First-principles data

- Li₂Sr₂PBi (space group P6̄m2): HSE06 E_f -0.97 eV atom⁻¹
- Fe₆CoNi₂Si₃ (space group Imm2): r2SCAN E_f -0.32 eV atom⁻¹
- MoW₂N₃ (space group R32): AM05 E_f -0.29 eV atom⁻¹
- TaMo₃ (space group P2/m): PET-MAD-S 1.6 (machine-learned potential) E_f -0.08 eV atom⁻¹
- TaRe₂MoP₄ (space group P3m1): HSE06 E_f -0.54 eV atom⁻¹
- Ti2S2SeTe (space group P3m1): BEEF-vdW E_f -1.11 eV atom⁻¹
- CsSrP (space group P4/nmm): WC (remark: doubtful: it includes the strain energy of another functional's geometry) E_f -0.76 eV atom⁻¹
- LiBiCl₆ (space group P312): vdW-DF3-opt1 E_f -0.99 eV atom⁻¹